- Co at the Σ7 (0001) twist grain boundary in hcp Ru, Ru-site substitution, d = 1.1 Å from the GB plane, GB area per solute 1.33 nm²: r2SCAN meta-GGA (remark: this method missed its lab check) E_seg relative to a substitutional site in bulk Ru (negative if bound) -0.21 eV